Computed values

Formula & Case & Method & Remark & Segregation energy from its most stable form, off the lattice sites beside an empty Cu site, in bulk CuAl2 (negative if bound) [eV] \\
\hline
Cl substituting for Cu at the (112)[1-10] symmetric tilt grain boundary in θ-CuAl2 & substituting for Cu 0.5 Å from the boundary plane, one solute atom per 0.83 nm² & DFT (r2SCAN) & not checked against measurements; the solute relaxes over 1 Å off that site & -1.48 \\